Calculated properties

| compound | case | method | mean length of its S-Mo bonds to the surface before the kick [Å] | Bader effective charge of the struck sulfur atom before momentum transfer [e] | pre-recoil average Bader net charge of the molybdenum atoms bonded to it [e] |
|---|---|---|---|---|---|
| initially bare Mo(100), then modified (added S: 5.1 per nm²) | recoil ejection of S from the surface, kick along the outward normal to the S atom, which has 5 S-Mo bonds to the surface and is outermost, 0.79 nm² cell at 0 K | r²SCAN | 2.49 | -0.97 | 0.28 |